crystal, system, functional, result
second transition state in the aqueous cleavage of the Si-N bond of Si(OSi(OH)3)(OH)2-NHSiH3 (a cluster model of nitride with silica on it) by acid hydrolysis with H3O⁺, "3 further explicit waters, etchant at 1 mol/L, associative path; at this point: H transfer", ωB97M-V/SMD//B3LYP-D4, Wiberg bond order between the central Si and the leaving N 0.43; charge of the central Si in Knizia's intrinsic atomic orbital scheme 1.87 e; IAO-derived partial atomic charge on the N being displaced -0.93 e
second transition structure in the reaction where the OH⁻ anion cleaves the Si–N bond of Si(NHSiH3)2(NH2)–NH2 (a molecular model of silicon nitride) in water, "3 further explicit waters, etchant at 1 mol/L, associative path; at this point: H transfer", ωB97M-V/SMD//B3LYP-D4, Wiberg bond order between the central Si and the leaving N 0.53; charge of the central Si in Knizia's intrinsic atomic orbital scheme 1.69 e; IAO-derived partial atomic charge on the N being displaced -0.89 e
third transition state in the aqueous cleavage of the Si-N bond of Si(NH2)3-NHSiH3 (a cluster model of silicon nitride) by H2O2 (keeping its O-O bond), "3 further explicit waters, etchant at 1 mol/L, associative path; at this point: Si-N breaks", ωB97M-V/SMD//B3LYP-D4, Wiberg bond order between the central Si and the leaving N 0.06; charge of the central Si in Knizia's intrinsic atomic orbital scheme 1.80 e; IAO-derived partial atomic charge on the N being displaced -1.03 e
first transition state in the aqueous cleavage of the Si-N bond of Si(NH2)(OH)2-N(SiH3)2 (a cluster model of silicon nitride) by F⁻, "3 further explicit waters, etchant at 1 mol/L, associative path; at this point: Si-F forms", ωB97M-V/SMD//B3LYP-D4, Wiberg bond order between the central Si and the leaving N 0.71; charge of the central Si in Knizia's intrinsic atomic orbital scheme 1.82 e; IAO-derived partial atomic charge on the N being displaced -1.34 e; Wiberg bond index (WBI) for the incipient Si–F bond 0.15
"third intermediate in the aqueous cleavage of the Si-N bond of SiF-NH at a corner of the cage Si4(NH)6, whose other corners bear H (a cluster model of silicon nitride) by water (helped by H3PO4)", "3 further explicit waters, etchant at 1 mol/L, associative path; at this point: adduct", ωB97M-V/SMD//B3LYP-D4, "Wiberg bond order between the central Si and the leaving N 0.56; charge of the central Si in Knizia's intrinsic atomic orbital scheme 1.83 e; IAO-derived partial atomic charge on the N being displaced -0.98 e; WBI(Si–O, new bond) 0.73"
first intermediate in the aqueous cleavage of the Si-N bond of Si(OH)3-NH2 (a cluster model of silicon nitride) by F⁻, "1 further explicit water, etchant at 1 mol/L, associative path; at this point: adduct", ωB97M-V/SMD//B3LYP-D4, "Wiberg bond order between the central Si and the leaving N 0.71; charge of the central Si in Knizia's intrinsic atomic orbital scheme 1.87 e; IAO-derived partial atomic charge on the N being displaced -1.02 e; WBI(Si–F, new bond) 0.44"
third intermediate in the aqueous cleavage of the Si-N bond of SiH(NH2)2-NHSiH3 (a cluster model of hydrogen-rich nitride or polysilazane) by water, "3 further explicit waters, in pure water, associative path; at this point: adduct", ωB97M-V/SMD//B3LYP-D4, "Wiberg bond order between the central Si and the leaving N 0.36; charge of the central Si in Knizia's intrinsic atomic orbital scheme 1.50 e; IAO-derived partial atomic charge on the N being displaced -0.94 e; WBI(Si–O, new bond) 0.90"
the intermediate in the aqueous cleavage of the Si-N bond of Si(OH)3-NHCH3 (a cluster model of SiCN) by HF, "3 further explicit waters, etchant at 1 mol/L, associative path; at this point: adduct", ωB97M-V/SMD//B3LYP-D4, "Wiberg bond order between the central Si and the leaving N 0.43; charge of the central Si in Knizia's intrinsic atomic orbital scheme 1.91 e; IAO-derived partial atomic charge on the N being displaced -0.62 e; WBI(Si–F, new bond) 0.51"
sixth transition state in the aqueous cleavage of the Si-N bond of Si(NH2)3-NHSiH3 (a cluster model of silicon nitride) by two HF, "3 further explicit waters, etchant at 1 mol/L, its parts already together, associative path; at this point: Si-N breaks", ωB97M-V/SMD//B3LYP-D4, Wiberg bond order between the central Si and the leaving N 0.15; charge of the central Si in Knizia's intrinsic atomic orbital scheme 1.83 e; IAO-derived partial atomic charge on the N being displaced -0.99 e
first transition state in the aqueous cleavage of the Si-N bond of Si(OH)2-NH in the ring Si(OH)2NH(SiH2NH)2 (a cluster model of silicon nitride) by water (helped by H3PO4), "3 further explicit waters, etchant at 1 mol/L, associative path; at this point: Si-O forms", ωB97M-V/SMD//B3LYP-D4, Wiberg bond order between the central Si and the leaving N 0.78; charge of the central Si in Knizia's intrinsic atomic orbital scheme 1.85 e; IAO-derived partial atomic charge on the N being displaced -1.21 e; Wiberg bond index (WBI) for the incipient Si–O bond 0.10
the second intermediate in the aqueous cleavage of the Si-N bond of Si(NH2)F2-NHSiH3 (a cluster model of silicon nitride) by HF, "3 further explicit waters, etchant at 1 mol/L, associative path; at this point: adduct", ωB97M-V/SMD//B3LYP-D4, "Wiberg bond order between the central Si and the leaving N 0.67; charge of the central Si in Knizia's intrinsic atomic orbital scheme 1.91 e; IAO-derived partial atomic charge on the N being displaced -1.21 e; WBI(Si–O, new bond) 0.40"
fourth intermediate in the aqueous cleavage of the Si-N bond of SiF3-N(SiH3)2 (a cluster model of silicon nitride) by HCl, "3 further explicit waters, etchant at 1 mol/L, its parts already together, associative path; at this point: adduct", ωB97M-V/SMD//B3LYP-D4, Wiberg bond order between the central Si and the leaving N 0.41; charge of the central Si in Knizia's intrinsic atomic orbital scheme 1.82 e; IAO-derived partial atomic charge on the N being displaced -1.09 e
the fourth transition state in the aqueous cleavage of the Si-N bond of Si(NH2)2F-NHSiH3 (a cluster model of silicon nitride) by HF with acetic acid, "3 further explicit waters, etchant at 1 mol/L, its parts already together, associative path; at this point: H transfer", ωB97M-V/SMD//B3LYP-D4, Wiberg bond order between the central Si and the leaving N 0.66; charge of the central Si in Knizia's intrinsic atomic orbital scheme 1.85 e; IAO-derived partial atomic charge on the N being displaced -1.20 e
fourth intermediate in the aqueous cleavage of the Si-N bond of Si(NH2)(OH)2-NH2 (a cluster model of silicon nitride) by OH⁻, "3 further explicit waters, etchant at 1 mol/L, associative path; at this point: adduct", ωB97M-V/SMD//B3LYP-D4, Wiberg bond order between the central Si and the leaving N 0.39; charge of the central Si in Knizia's intrinsic atomic orbital scheme 1.80 e; IAO-derived partial atomic charge on the N being displaced -0.77 e
third intermediate in the aqueous cleavage of the Si-N bond of Si(NH2)(OH)2-NH2 (a cluster model of silicon nitride) by water, "3 further explicit waters, in pure water, associative path; at this point: adduct", ωB97M-V/SMD//B3LYP-D4, Wiberg bond order between the central Si and the leaving N 0.39; charge of the central Si in Knizia's intrinsic atomic orbital scheme 1.81 e; IAO-derived partial atomic charge on the N being displaced -0.77 e
first intermediate on the aqueous Si–N cleavage pathway for H3PO4-assisted water attack on the silicon nitride cluster Si(NH2)2F-NHSiH3, "3 further explicit waters, etchant at 1 mol/L, associative path; at this point: adduct", ωB97M-V/SMD//B3LYP-D4, "Wiberg bond order between the central Si and the leaving N 0.77; charge of the central Si in Knizia's intrinsic atomic orbital scheme 1.81 e; IAO-derived partial atomic charge on the N being displaced -1.17 e; WBI(Si–O, new bond) 0.50"